Calculated properties

crystal; system; method; G₀W₀ CBO vs. InP [eV]; G0W0 valence band offset (hole barrier) from InP [eV]; G0W0 limiting barrier height from InP [eV]
pseudowollastonite-type strontium metasilicate; (10-1) facet, against: InP; band alignment in G0W0 (on r2SCAN's bands); 3.28; 3.19; 3.19